Calculated properties

With CCSD(T)//ωB97X-D3(BJ), we obtain for dissociative electron ionisation of an isolated SnCl2(OH) molecule into SnCl2⁺, neutral OH and 2 outgoing electrons (remark: not checked against measurements) a thermochemical onset at 0 K of 11.85 eV.